Within HISS, Te incorporated on the O sublattice in monoclinic ZrO2 (No. 14) (O site in a shell of 3 Zr, mean radius 2.09 Å, charge states +1 and 0 with net moments of 1 μB and 0 μB respectively) (remark: it has rearranged away from the named sites; one charge is never the lowest (negative U); the host also self-traps holes; such values missed their lab check) is found to have a vertical emission energy if radiative (hole capture at charge 0) of 2.13 eV and a vertical photoionization energy (hole release from charge +1) of 4.36 eV.
wz-GaN with a cation-site Gd concentration of 41.7% (stress-free, Ga28Gd20N48 SQS supercell, one configuration) was studied in DFT (PBEsol) (remark: not checked against measurements), where its lattice constant a equals 3.464 Å and its lattice constant c equals 5.392 Å.
A Zn atom (bonded to 4 O at 1.95 to 2.05 Å) in a-InGaZnO4 obtained at a quenching rate of 3 K ps⁻¹ (pristine, quenched model 7) was studied in HSE06 on r²SCAN geometries (remark: such values missed their lab check; a learned potential made the glass; the sign means little, as η is near 1), where its quadrupole coupling C_Q of ⁶⁷Zn equals -19.4 MHz.
Within PBEsol on HSE06 geometries, an O vacancy (charge +2; 5.5 Å into the amorphous HfO2 from the interface; nearest its centre are O at 2.1 Å, Hf at 2.2 Å and Hf at 2.3 Å) in a stack of a-HfO2/a-SiO2 stack (remark: atoms' shifts narrowly missed their lab check; one small model of the interface) is found to have an initial-state O 1s binding-energy shift caused by the defect (one atom 2.6 Å from the defect's centre) of 0.50 eV, an initial-state O 1s binding-energy shift caused by the defect (one atom 2.7 Å from the defect's centre) of 0.72 eV, an initial-state O 1s binding-energy shift caused by the defect (mean over 2 atoms 3.0 Å from the defect's centre) of 0.24 eV, an initial-state O 1s binding-energy shift caused by the defect (mean over 2 atoms 3.1 Å from the defect's centre) of 0.33 eV, an initial-state O 1s binding-energy shift caused by the defect (one atom 3.6 Å from the defect's centre, the lower in value of 2 sorts there) of 0.16 eV and an initial-state O 1s binding-energy shift caused by the defect (one atom 3.6 Å from the defect's centre, the higher in value of 2 sorts there) of 0.48 eV.
Within r²SCAN-D4//ωB97X-D3(BJ), the gas-phase ion-pair formation e⁻ + SnH3(SiMe3) → SnH3⁻ + SiMe3⁺ + e⁻ (remark: not checked against measurements) is found to have a thermochemical threshold energy at 0 K of 7.19 eV.
Within r²SCAN ΔSCF on HSE06 geometries, a Ge atom (bonded to 3 Si at 2.36 to 2.40 Å and 1 Ge at 2.42 Å; 5.9 Å into the Si0.75Ge0.25 from the Si0.75Ge0.25/SiO2 interface at the channel's upper face) in a stack of HfO2/SiO2/Si0.75Ge0.25(001) (channel strained to Si) (remark: atoms' shifts narrowly missed their lab check; one small model of the interface; the alloy is an ordered stand-in) is found to have a core-level Ge 2p binding-energy shift (relative to the mean line inside the Si0.75Ge0.25) of 0.00 eV.
Within rev-vdW-DF2, the reaction Mo(CH2CHCH2)Cp(CO)2* + H* → MoCp(CO)2* + CH3CHCH2* on Mo(110) precovered with 11.4 H per nm² (1.75 nm² cell) (remark: this method missed its lab check on clean surfaces' barriers; an adsorbed state may be short-lived; the path may rise further; only an estimate, as no saddle converged) is found to have an activation barrier from the separately adsorbed reactants of 2.38 eV.
monoclinic (P21/c) Hf0.5Zr0.5O2 with Sr on 3.12% of the cation sites and compensating vacancies on 1.56% of the O sites (clamped to the polar phase's (001) plane at -2% biaxial strain, in its own lowest orientation, one quasi-random Zr16Hf15SrO63 cell) was studied in r²SCAN+rVV10 (remark: not checked against measurements), where its mean static permittivity (at fixed strain) equals 17.8, its static permittivity normal to the film (at fixed strain, with its long axis along the film's normal and its twofold axis in the film's plane) equals 15.5, its mean optical permittivity equals 4.72, its lowest principal static permittivity (at fixed strain) equals 15.1, its middle principal static permittivity (at fixed strain) equals 18.8 and its highest principal static permittivity (at fixed strain) equals 19.5.
CsGa7 (No. 166) (r2SCAN lattice parameters and atomic positions) was studied in DFT (PBEsol), where its product ρλ of resistivity and mean free path (constant mean free path, along a) equals 32.5 ×10⁻¹⁶ Ω m², its product ρλ of resistivity and mean free path (constant mean free path, along c) equals 157 ×10⁻¹⁶ Ω m² and its product ρλ of resistivity and mean free path (constant mean free path, from the conductivity's mean over directions) equals 44.2 ×10⁻¹⁶ Ω m².
Within hybrid DFT (HSE06), F incorporated on the O sublattice paired with H at an interstitial site in monoclinic HfO2 (No. 14) (charge +1, spin 1/2, on the O site with 3 Hf at a mean 2.08 Å, about C1 symmetry, nucleus: Hf with 7 O at 2.05 to 2.24 Å, 3.34 Å from the atom with the most spin) (remark: hardly checked against measurements for such a metal; this charge is never the stable one; the orbital term is left out, and may be large; the isotropic part lacks core polarization) is found to have an isotropic ¹⁷⁷Hf hyperfine coupling a of 18.6 MHz and an axial ¹⁷⁷Hf hyperfine coupling b (A∥ = a + 2b) of -0.85 MHz.
a 5-atom Pt cluster on monolayer WS2 (lowest form found, unreacted with the surface) was studied in rev-vdW-DF2 (remark: the same calculation in r2SCAN+rVV10 missed its lab check), where its binding energy per atom against isolated adatoms (positive if bound) equals 1.13 eV, its energy to detach one atom as an isolated adatom equals 1.34 eV, its energy per atom relative to the bulk metal equals 1.99 eV and its energy to split into adsorbed clusters of 3 and 2 atoms equals 2.84 eV.
O-site vacancy in 2:1 In:Ga amorphous oxide (cation atomic ratio) was studied in DD-PBE0 (remark: a learned potential made the glass; may be too deep; leaves out levels buried in the valence band; some of its traps are shallow in r2SCAN, and may ionise in a larger cell), where its standard deviation over sites of the filled Kohn-Sham defect level (charge 0) equals 0.43 eV.
the gas-phase dissociative electron attachment e⁻ + Ga(allyl)3 → Ga(allyl)2 + allyl⁻ was studied in r²SCAN-D4//ωB97X-D3(BJ) (remark: not checked against measurements), where its thermochemical threshold energy at 0 K equals 1.78 eV.
A Ga atom (bonded to 4 O; 3.42 Å from the defect) at an O vacancy holding one H (charge +1; as H on metal; the missing O was bonded to 3 In and 1 Ga; nearest metals In at 1.9 Å, In at 2.5 Å, In at 2.6 Å, Ga at 2.7 Å and Zn at 3.0 Å) in non-crystalline In–Ga–Zn oxide with [In]:[Ga]:[Zn] = 1:2:1 was studied in LAK on r²SCAN geometries (remark: such values missed their lab check; a learned potential made the glass; includes a lasting rearrangement of the glass; the sign means little, as η is near 1), where its quadrupole coupling C_Q of ⁷¹Ga equals -11.8 MHz.
Within PBEsol (partly with r²SCAN force constants) + T-matrix and Boltzmann transport, Zn at an interstitial site in diamond-cubic Ge (No. 227) (with 1 × 10²⁰ cm⁻³ of charge-neutral defects) (remark: the same calculation in r2SCAN missed its lab check; from a small supercell, whose images affect the defect strongly; the host's gap nearly or wholly closes in this functional; sensitive to a small gap between the defect's levels) is found to have a lattice thermal conductivity at 200 K of 44.8 W/(m K), a lattice thermal conductivity at 400 K of 24.5 W/(m K) and a lattice thermal conductivity at 600 K of 16.7 W/(m K).
a Si dangling bond (backed by three Si) with added Cl near the interface of HfO2 on Si(001) (0.6 Å into the Si from interface 1, the upper (001) face of Si against HfO2) was studied in hybrid DFT (HSE06) (remark: one site in one model; a nearby site is lower; a lower state of another sort isn't counted; the site was built around H, so may be tight; a lower structure may be missing; not checked against measurements), where its binding energy (positive if bound) relative to a free Cl atom (Fermi level at the VBM of Si) equals 2.99 eV.
Within transition-state theory on r²SCAN+rVV10, HfCl4 adsorbed on a full inhibitor layer of butanethiol (bound by BuSH → C4H9S* + H*; 5.1 per nm²), less one molecule per cell, on bare C54-TiSi2(001) (1.57 nm² cell) (remark: not checked against measurements; it binds more strongly between the inhibitors; rates may be too high at low temperature; the slab has a lower form; with estimated vibrations) is found to have a Arrhenius activation energy of molecular desorption (250 °C) of 0.40 eV, a log10 of the prefactor of molecular desorption in s⁻¹ (250 °C) of 16.5, a log10 of the rate constant of molecular desorption in s⁻¹ (150 °C) of 11.7 and a log10 of the rate constant of molecular desorption in s⁻¹ (250 °C) of 12.7.
a regular As-As bond with added H near the interface of Al2O3 on As-terminated In0.5Ga0.5As(001) (1.2 Å below the upper Al2O3/As-terminated In0.5Ga0.5As(001) interface (interface 1), in the In0.5Ga0.5As) was studied in DFT (r2SCAN) (remark: one site in one model; includes a wider rearrangement of the stack; not checked against measurements), where its binding energy (positive if bound) relative to interstitial H 9.1 Å into the In0.5Ga0.5As (Fermi level at the VBM of In0.5Ga0.5As) equals 1.20 eV, its binding energy (positive if bound) relative to interstitial H 9.1 Å into the In0.5Ga0.5As (Fermi level at mid-gap of In0.5Ga0.5As) equals 1.20 eV and its binding energy (positive if bound) relative to interstitial H 9.1 Å into the In0.5Ga0.5As (Fermi level at the CBM of In0.5Ga0.5As) equals 1.20 eV.
Within rev-vdW-DF2//r²SCAN+rVV10, the reaction O-H* + HfCl4 → O-HfCl3* + HCl at a full inhibitor layer of butyl(dimethylamino)dimethylsilane (bound by SiMe2(nBu)(NMe2) + H* → SiC6H15* + C2H7N; 2.1 per nm²) on amorphous SiO2 with 4.1 OH per nm² (1.45 nm² cell) (remark: not checked against measurements; an unconfirmed saddle; one patch of a glass that a learned potential made; the slab has a lower form) is found to have a transition-state energy (relative to the separated reactants) of 0.20 eV, an activation barrier (from the adsorbed state) of 0.83 eV and a shift of the transition-state energy by the inhibitor (inhibited less uninhibited surface, each at its best site) of 0.67 eV.
Within RPBE ΔSCF on r²SCAN+rVV10 geometries, a surface Ir atom (bonded to 9 Ir, and to Cl of the adsorbate; 1.2 Å below the adsorbate-free surface's top heavy atom; one of 3 alike) beside reacted TaCl5 (split into Cl4Ta (on Ir and O) and Cl (on Ir)) on (2×2) phase of fcc-site O on Ir(111) at 1/4 ML coverage (surface concentration Γ = 0.98 nm⁻²) (remark: its lab check passed, but had no case like this; other products may be lower) is found to have a core-level Ir 4f7/2 binding energy (from the Fermi level, calibrated to one measured line) of 60.53 eV and a core-level Ir 4f7/2 binding-energy shift (relative to the substrate's own line) of -0.28 eV.
the reaction Ta(NH2)Cl5* → TaCl5* + NH2* on N-terminated ε-TaN(10-11) was studied in rev-vdW-DF2 (remark: this method puts whole depositions too far uphill), where its reaction energy (each species adsorbed separately) equals -2.53 eV.
An Ir substitutional in Cu (No. 225) was studied in RPBE + defect scattering theory, where its residual resistivity in the dilute limit equals 5.27 μΩ cm per at.%.
Within harmonic transition-state theory on RPBE//rev-vdW-DF2, the reaction CH3CH2OH* → CH3CH2O* + H* on Rh(111) precovered with 9.9 CO per nm² (1.01 nm² cell) (remark: the reactant is unbound in this method, so this means little) is found to have a log10 of the forward rate constant in s⁻¹ (200 °C) of -0.1, a log10 of the forward rate constant in s⁻¹ (300 °C) of 2.2 and a log10 of the forward rate constant in s⁻¹ (400 °C) of 3.8.
Within harmonic transition-state theory on optB88-vdW//rev-vdW-DF2, the surface reaction HCHO_ads → HCO_ads + H_ads on NiSi(111), Ni/Si termination (remark: the same calculation in rev-vdW-DF2 missed its lab check on barriers) is found to have a log10 of the forward rate constant in s⁻¹ (200 °C) of 4.1, a log10 of the forward rate constant in s⁻¹ (300 °C) of 5.6, a log10 of the forward rate constant in s⁻¹ (400 °C) of 6.7, a log10 of the backward rate constant in s⁻¹ (300 °C, per site at unit coverages) of 4.4 and a log10 of the reaction probability per collision from the gas (300 °C) of 0.0.
Within hybrid DFT (HSE06), Cr incorporated on the Al sublattice in α-AlF3 (remark: this method missed its lab check on levels) is found to have a zero phonon line (hole capture at charge -1) of 7.91 eV, a relaxation energy (hole capture at charge -1) of 2.05 eV, a mean phonon energy (hole capture at charge -1) of 70 meV, a lower bound on the Huang Rhys factor (hole capture at charge -1) of 29.0, a classical barrier to nonradiative capture (hole capture at charge -1) of 4.20 eV and an emission peak if radiative (hole capture at charge -1) of 5.87 eV.
An O atom (bonded to 2 In and 1 Ga; 2.96 Å from the defect) at an O vacancy holding one H (charge -1; as H on metal; the missing O was bonded to 1 In, 1 Ga and 1 Zn; nearest metals Zn at 1.8 Å, In at 1.8 Å, In at 2.8 Å, In at 2.9 Å and Ga at 3.1 Å) in amorphous In-Ga-Zn oxide (In:Ga:Zn = 4:2:3) was studied in DFT (r2SCAN) (remark: not checked against measurements; a learned potential made the glass; metals trap two of the electrons, and in HSE06 such forms are almost never as stable as charge +1; without the cell's charged background, about 0.2 eV higher per unit of positive charge; with the core hole its sign may differ), where its initial-state O 1s binding-energy shift (relative to its element's mean in the defect-free film) equals 0.02 eV and its initial-state O 1s binding-energy shift (relative to the same atom without the defect) equals -0.04 eV.
the elementary step BHCl2* + * → BHCl* + Cl* on Ru(0001) was studied in RPBE//rev-vdW-DF2, where its activation barrier from the adsorbed reactant equals 0.10 eV and its energy of the transition state relative to the gas-phase reactant equals -0.94 eV.
An N atom (in N2; bonded to N) of reacted N2O (split into N2 (on Co) and O (on Co)) on Co(0001) (clean surface) (surface concentration Γ = 1.19 nm⁻²) was studied in r²SCAN on r²SCAN+rVV10 geometries (remark: other products may be lower), where its Bader charge of N (ground state) equals 0.32 e, its Bader charge of N (with the core hole, counting its charge) equals -0.64 e, its local spin moment of N (ground state) equals -0.08 μB, its local spin moment of N (with the core hole) equals -0.23 μB and its adsorbate's gain of Bader electrons with the core hole (which overstates the charge transfer) equals 1.00.
Within transition-state theory on r²SCAN+rVV10, the reaction C4H9S* + H2O → BuSH + OH* at a full inhibitor layer of butanethiol (bound by BuSH + OH* → C4H9S* + H2O; 4.1 per nm²) on amorphous WO3 slab with a surface OH density of 4.1 per nm², modeling the native oxide on tungsten (1.46 nm² supercell, gas pressure 10 Pa) (remark: this method missed its lab check on layers' densities and losses; an approximate top, which may be no true saddle; one patch of a glass that a learned potential made; with estimated vibrations) is found to have a Arrhenius activation energy of the reaction from the adsorbed state (250 °C) of 1.52 eV, a log10 of the prefactor of the reaction from the adsorbed state in s⁻¹ (250 °C) of 13.6, a log10 of the rate constant of the reaction from the adsorbed state in s⁻¹ (250 °C) of -1.1, a log10 of the reverse rate constant in s⁻¹ (250 °C) of -2.9 and a log10 of the reaction probability per collision (250 °C) of -11.8.
A Hf atom (bonded to 3 N and 5 C) of intact adsorbed HfCp(NMe2)3 on W(110) (clean surface) (surface concentration Γ = 0.88 nm⁻²) was studied in PBEsol ΔSCF on r²SCAN+rVV10 geometries (remark: its lab check passed, but had no case like this; its calibration, in a metal, may not carry over; less sure for a transition metal in a compound), where its core-level Hf 4f7/2 binding energy (from the Fermi level, calibrated to one measured line) equals 15.49 eV.
Within a mean-field microkinetic model on RPBE//rev-vdW-DF2 (worse than guessing on published processes), thermal PtSi ALD on PtSi(011) (Si termination, b < a < c) with PtCl2(CO)2 precursor followed by Si3H8 co-reactant (doses: 10 Pa for 2 s then 100 Pa for 10 s, with 5 s purges) (remark: this model missed its lab check; growth from the precursor alone may be false; the model has no sink for the precursor's carbon, so any that stays limits growth; some by-products' volatility is assumed; saturation is unsure, as dense layers rebuild the surface; no growth of PtSi; that may be false, as this functional puts deposition too far uphill; not yet steady) is found to have a net Pt growth per cycle (100 °C) of 0.00 atoms/nm², a net Si growth per cycle (100 °C) of -0.0084 atoms/nm², a net Pt growth per cycle (300 °C) of 0.058 atoms/nm² and a net Si growth per cycle (300 °C) of 0.058 atoms/nm².
Within r²SCAN molecular dynamics, one impact of a neutral 4 eV Xe atom on bare Pt(111) (incident at 45° from the normal, on a line that passes 1.84 Å from Pt at the top and 1.91 Å from Pt at the top, slab at 0 K, at the moment of the greatest force on the projectile) (remark: one trajectory, not a mean) is found to have a force on the projectile of 5.0 eV/Å, a distance from the projectile to the nearest Pt atom of 2.38 Å, a depth of the projectile (below the host's highest atom, negative above it) of -2.08 Å and a kinetic energy of the projectile of 2.34 eV.